Simulation summary

| Compound | Symmetry | System | Theory | Remark | Result |
|---|---|---|---|---|---|
| ZrO2 + 6.25 at.% Y (cation basis), orthorhombic Pbca, antipolar, with 1.56% of O sites empty to balance the dopant charge | - | epitaxially strained to the (111) plane of the polar phase at -2% biaxial strain, in its own lowest-energy orientation, single Zr30Y2O63 SQS | r2SCAN+rVV10 | - | effective coordination number of yttrium 6.4; average bond length l_av of Y 2.239 Å; effective coordination number of zirconium 6.7; average bond length l_av of Zr 2.134 Å; effective coordination number of oxygen 3.4; average bond length l_av of O 2.136 Å |
| cuprite (dicopper oxide) | - | V_{Cu}-V_{Cu} pair, lowest-energy configuration for each charge state | DD-r2SCAN | the supercell may bias an open shell's anisotropy; not checked against measurements | biaxial strain coefficient of the defect formation energy ((001) plane, tensile positive), lowest value over all orientations, charge state 0 29 meV/%; upper bound over defect orientations of the formation energy change per unit tensile biaxial strain in the (001) plane, defect charge 0 50 meV/%; lowest slope of formation energy vs. tensile strain among defect orientations, uniaxial stress along [110], charge 0 1 meV/%; maximum ∂E_form/∂ε over orientations, uniaxial tension along [110] with lateral relaxation, charge state 0 28 meV/% |
| a-InGaZnO4 (low density, 4.75 g/cc) | - | O atom (bonded to 2 Ga and 1 Zn; 2.74 Å from the defect) at an O vacancy (charge 0; the missing O was bonded to 1 In, 1 Ga and 1 Zn; nearest metals In at 1.5 Å, Zn at 1.7 Å, Ga at 2.7 Å, Zn at 2.9 Å and Zn at 3.5 Å) | HSE06 on r2SCAN geometries | such values missed their lab check; a learned potential made the glass; includes a lasting rearrangement of the glass | C_Q(¹⁷O) 5.85 MHz |
| clean Ru(0001) | - | reaction HfCp2Cl2 → Hf(C5H5)2Cl* + Cl* (HfCp2Cl2 = dichlorobis(cyclopentadienyl)hafnium) at a full inhibitor layer of aniline (bound by aniline → C6H6N* + ½ H2; 1.9 per nm²), less one molecule per cell,, A = 1.57 nm², P = 10 Pa | transition-state theory on optB88-vdW//r2SCAN+rVV10 | not checked against measurements; an unconfirmed saddle; with estimated vibrations | log10 of the net rate per site in s⁻¹ at 150 °C, for this reaction in the absence of competing ones 2.3; log10 of the net rate per site in s⁻¹ at 250 °C, for this reaction in the absence of competing ones 0.8; log10 of the net rate per site in s⁻¹ at 350 °C, for this reaction in the absence of competing ones -1.6 |
| Ti(N(CH3)2)Cl adsorbed on Al-terminated Al3Ti(110) | - | - | RPBE//rev-vdW-DF2 | the same calculation in rev-vdW-DF2 missed its lab check; the program warned about an electronic state | formation energy referenced to solid Ti and gas-phase CH4, NH3, HCl and H2 0.02 eV |
| tin-doped HfO2, monoclinic P21/c polymorph, 3.12% cation-site doping | - | 0 GPa, Hf31SnO64 quasirandom supercell, single configuration | r2SCAN+rVV10 | - | direction-averaged clamped-strain static permittivity 17.2; lowest principal low-frequency permittivity at constant strain, electronic plus ionic 14.2; second-largest principal static permittivity at constant strain 17.9; largest principal static dielectric constant at fixed strain 19.6 |
| NbN | P-6m2 | interstitial H, most stable site, H next to 3 Nb and 6 N, H taken from H2 gas | PBEsol on rescaled r2SCAN geometries | not checked against measurements | dissolution energy neglecting zero-point vibrations 0.65 eV; solution energy E_sol with r²SCAN ZPE 0.81 eV |
| free-standing (111) slab of polar orthorhombic (Pca21) HfO2 with 5 cation layers | - | polar axis ∥ c, double-sided H2O adsorption at 6 per 45 Å² per face | one-shot HSE06 on r2SCAN+rVV10 orbitals and geometries | not checked against measurements | bulk energy difference ΔE, parent phase minus monoclinic (P21/c) phase 71.9 meV per cation |
| TiN(111), with a full layer of O in the places of the next N, and H on one O in three | - | reaction O-H* + SiMe3(NMe2) → O-SiMe3* + HNMe2 (SiMe3(NMe2) = (dimethylamino)trimethylsilane), 0.93 nm² cell | rev-vdW-DF2//r2SCAN+rVV10 | not checked against measurements | reaction energy from the separated reactants to the adsorbed products -0.82 eV; ΔE_r for non-interacting reactants going to non-interacting products -0.66 eV; energy cost of desorbing the volatile by-product 0.16 eV |
| m-zirconium oxide | - | As_{Zr} center, q = -1, defect density 1×10²⁰ cm⁻³, without phonon-carrier scattering | PBEsol (partly with r2SCAN force constants) + T-matrix and Boltzmann transport | the same calculation in r2SCAN missed its lab check on dopants that give free carriers; the defect's scattering is probably a little low; the host's anharmonic force constants fit less well than usual | mean phonon relaxation rate due to defect scattering at 1.5 THz 0.77 ns⁻¹; mean phonon relaxation rate due to defect scattering at 2 THz 2.7 ns⁻¹; mean phonon relaxation rate due to defect scattering at 3 THz 23 ns⁻¹; mean phonon relaxation rate due to defect scattering at 4 THz 62 ns⁻¹; mean phonon relaxation rate due to defect scattering at 6 THz 71 ns⁻¹; mean phonon relaxation rate due to defect scattering at 8 THz 95 ns⁻¹ |
| isolated neutral H–C atom pair | - | lowest-energy state found, zero impact parameter, as a function of c.m. collision energy | scalar-relativistic PBE0 | not checked against measurements | r_min at 1 eV 0.745 Å; r_min at 3 eV 0.698 Å; r_min at 10 eV 0.594 Å; r_min at 30 eV 0.4559 Å; r_min at 100 eV 0.2846 Å; r_min at 300 eV 0.1495 Å |
| Mo | Im-3m | free-standing 1.12 nm thick (110) film, 5 atomic layers, with 7.1 F atoms/nm² adsorbed in an ordered layer on the top face | r2SCAN | - | adsorption height of F relative to the highest film atom 1.54 Å; smallest F adatom–Mo nearest-neighbour separation 2.10 Å |
| amorphous In-Ga-Zn oxide (In:Ga:Zn = 1:1:4) | - | In atom (bonded to 5 O; 3.66 Å from the defect) at an O vacancy holding one H (charge -1; as H on metal; the missing O was bonded to 4 Zn; nearest metals Zn at 1.1 Å, Zn at 1.6 Å, Zn at 2.2 Å, Zn at 3.2 Å and Zn at 3.3 Å) | r2SCAN | such values missed their lab check, which had only other elements; a learned potential made the glass; metals trap two of the electrons, and in HSE06 such forms are almost never as stable as charge +1; includes a lasting rearrangement of the glass | C_Q (e²qQ/h) of ¹¹⁵In -240 MHz; η (EFG) 0.54 |
| gaseous FeF3⁻ | - | anion of: iron trifluoride | ωB97M-V//ωB97X-D3(BJ) | - | GS spin multiplicity 5 |
| isolated neutral He–Sn atom pair | - | zero of energy at infinitely separated atoms, lowest electronic state obtained | scalar-relativistic MP2 | not checked against measurements | interaction energy ΔE_int at 2.4 Å 0.095 eV; interaction energy ΔE_int at 2.6 Å 0.033 eV |
| β-ZrF4(100) with one added ZrF4 unit | - | ligand transfer F* + Al(CH3)3 → CH3* + AlF(CH3)2, which hands CH3 to the added Zr atom (originally bonded to 6 F), 1.54 nm² cell | transition-state theory on HSE06-D3(BJ)//r2SCAN+rVV10 | r2SCAN+rVV10 missed its lab check on barriers; a lower path may exist; the products lie above the transition state | log10 of the surface reaction rate constant in s⁻¹ at 150 °C, from the adsorbed state 5.9; log10 of the surface reaction rate constant in s⁻¹ at 250 °C, from the adsorbed state 7.2; log10 of the surface reaction rate constant in s⁻¹ at 350 °C, from the adsorbed state 8.1 |
| rutile-structured TiO2 with Ti-site Ge substitution (1 in 16 f.u.) | - | stress-free, space group Fmmm, the ideal rutile cell's axes a ≤ b | LDA | not checked against measurements | cell parameter a 4.543 Å; lattice parameter b 4.543 Å; length of lattice vector c 2.918 Å; cell volume per formula unit 30.11 Å^3; largest absolute difference between a cell angle and 90° 0.1 deg |
| bulk GaF3 | R-3c | etch reaction GaF3(s) + 3 HCl(g) → GaCl3(g) + 3 HF(g) | HSE06-D3(BJ)//r2SCAN+rVV10 | only r2SCAN+rVV10 has a lab check's verdict | net reaction energy per atom removed 1.19 eV |
| cyclo[CCCCHCHCH] adsorbed on Si/Ti-terminated C54-TiSi2(131) (axes a < b < c) | - | - | RPBE//rev-vdW-DF2 | the same calculation in rev-vdW-DF2 missed its lab check | E_form using CH4 gas and H2 gas as references 8.51 eV |
| defective α-AlF3(01-12) surface with one AlF3 added as an ad-unit | - | ligand transfer F* + AlCl2(CH3) → Cl* + AlFCl(CH3), which hands Cl to the added Al atom (originally bonded to 5 F), surface area of 1.92 nm² per cell | RPBE//r2SCAN+rVV10 | r2SCAN+rVV10 missed its lab check on barriers; a higher saddle may lie on the way; a lower path may exist; the barrier may be largely the molecule's release from another site | forward activation barrier starting from the adsorbed reactant 2.36 eV; TS energy relative to separated reactants 1.34 eV; reverse barrier from the adsorbed products 1.48 eV; maximum energy climb along the path through desorption, from any state to a later one 2.36 eV |
| an As dangling bond (backed by one Al, one Ga and one In) near the interface of Al2O3 on As-terminated In0.5Ga0.5As(001) | - | 1.0 Å into the In0.5Ga0.5As from interface 2, the lower As-terminated (001) face of In0.5Ga0.5As against Al2O3, total charge 0, reaction: As• + H2 → As-H + H | RPBE | one path at one site in one model; the released atom ends up bonded, not free; the end is hardly a minimum; not checked against measurements | E_FS − E_IS 0.83 eV |
| trigonal LN | - | Ge_{Li} center | DD-RSH-CAM | - | charge-state transition level (3+/+) referenced to the VBM 4.94 eV; charge-state transition level (3+/+) under the CBM 1.35 eV |
| the gas-phase dissociative electron attachment e⁻ + SiH2ClI → SiH2I⁻ + Cl | - | - | B2GP-PLYP-D3(BJ)//ωB97X-D3(BJ) | not checked against measurements | thermodynamic threshold (T = 0 K) 2.45 eV |
| gas-phase ion-pair formation e⁻ + Ga(OEt)2 → Ga(OEt)⁺ + OEt⁻ + e⁻ | - | - | B2GP-PLYP-D3(BJ)//ωB97X-D3(BJ) | not checked against measurements | thermodynamic threshold (T = 0 K) 8.94 eV |